First-principles data

tetragonal RbTl2ZnBr5 (I4/mcm); r2SCAN + SOC; spin-orbit-induced spin splitting in the valence band: 0.00 meV; α (VB spin splitting): 0.00 eV Å; conduction-band spin splitting: 0.00 meV; conduction-band spin-splitting constant α: 0.00 eV Å
ZrSe3 (Cmcm); r2SCAN + SOC; spin-orbit-induced spin splitting in the valence band: 0.00 meV; α (VB spin splitting): 0.00 eV Å; conduction-band spin splitting: 0.00 meV; conduction-band spin-splitting constant α: 0.00 eV Å
LaV2O6(IO3) (Pbcm); r2SCAN + SOC; spin-orbit-induced spin splitting in the valence band: 0.00 meV; α (VB spin splitting): 0.00 eV Å; conduction-band spin splitting: 0.00 meV; conduction-band spin-splitting constant α: 0.00 eV Å
orthorhombic CsLi2(NH2)3 (Cmcm); r2SCAN + SOC; spin-orbit-induced spin splitting in the valence band: 0.00 meV; α (VB spin splitting): 0.00 eV Å; conduction-band spin splitting: 0.00 meV; conduction-band spin-splitting constant α: 0.00 eV Å
tetragonal LiNbWO6 (P-42_1m); r2SCAN + SOC; spin-orbit-induced spin splitting in the valence band: 0.00 meV; conduction-band spin splitting: 0.00 meV; conduction-band spin-splitting constant α: 0.07 eV Å
triclinic ZnIn2Te3S (P1); r2SCAN + SOC; spin-orbit-induced spin splitting in the valence band: 20 meV; α (VB spin splitting): 0.66 eV Å; conduction-band spin splitting: 10 meV; conduction-band spin-splitting constant α: 0.56 eV Å
cubic Rb2LiLuF6 (Fm-3m); r2SCAN + SOC; spin-orbit-induced spin splitting in the valence band: 0.00 meV; α (VB spin splitting): 0.00 eV Å; conduction-band spin splitting: 0.00 meV; conduction-band spin-splitting constant α: 0.00 eV Å
orthorhombic Rb2CuTaSe4 (Fddd); r2SCAN + SOC; spin-orbit-induced spin splitting in the valence band: 0.00 meV; α (VB spin splitting): 0.00 eV Å; conduction-band spin splitting: 0.00 meV; conduction-band spin-splitting constant α: 0.00 eV Å
trigonal RbTlMgBr6 (P312); r2SCAN + SOC; spin-orbit-induced spin splitting in the valence band: 24 meV; α (VB spin splitting): 0.10 eV Å; conduction-band spin splitting: 0.00 meV; conduction-band spin-splitting constant α: 0.06 eV Å
tetragonal K2NaScF6 (I4/m); r2SCAN + SOC; spin-orbit-induced spin splitting in the valence band: 0.00 meV; α (VB spin splitting): 0.00 eV Å; conduction-band spin splitting: 0.00 meV; conduction-band spin-splitting constant α: 0.00 eV Å
monoclinic C19H16N4O (Cc); r2SCAN + SOC; spin-orbit-induced spin splitting in the valence band: 0.00 meV; conduction-band spin splitting: 0.00 meV
tetragonal Tl2CdGeS4 (I-42m); r2SCAN + SOC; spin-orbit-induced spin splitting in the valence band: 0.00 meV; conduction-band spin splitting: 0.00 meV; conduction-band spin-splitting constant α: 0.12 eV Å